First-principles data

When the boron interstitial in tetragonal hafnium orthosilicate (I4₁/amd, No. 141) (in the lowest form on its migration path) is calculated with DFT-HSE06 (remark: not checked against measurements), the lowest principal value of the elastic dipole (positive if it expands the crystal) (charge +3, Fermi level at the valence band top) is 3.0 eV, the middle principal value of the elastic dipole (positive if it expands the crystal) (charge +3, Fermi level at the valence band top) is 8.2 eV and the highest principal value of the elastic dipole (positive if it expands the crystal) (charge +3, Fermi level at the valence band top) is 13.7 eV. We ran scalar-relativistic LDA on an isolated pair of neutral He and Hf atoms (lowest electronic state found, relative to the separate atoms) (remark: not checked against measurements; lacks spin-orbit coupling, which matters here) and found that its interaction energy (2 Å apart) is 0.156 eV, its interaction energy (2.2 Å apart) is 0.107 eV, its interaction energy (2.4 Å apart) is 0.086 eV, its interaction energy (2.6 Å apart) is 0.070 eV, its interaction energy (2.8 Å apart) is 0.058 eV and its interaction energy (3 Å apart) is 0.031 eV. When Gd in place of Hf at the 180° domain wall on (100) in polar orthorhombic (Pca21) HfO2 (with the tetragonal pattern kept and the polar layers in register, charge -1, defect at (0, 0, 0) of the non-polar parent's cell, one defect per 51 Å² of wall) is calculated with r2SCAN+rVV10 (remark: not checked against measurements; the fixed cell favours places midway through a step; uncorrected for its images' field, which can attract the wall), the binding energy to the wall (positive if they attract) is 0.099 eV. We ran ωB97M(2)//PBE0-D3(BJ) on the gas-phase reaction HfCl3(NMe2) → HfHCl3 + MeN=CH2 (remark: not checked against measurements) and found that its reaction enthalpy at 298 K is 234.5 kJ/mol.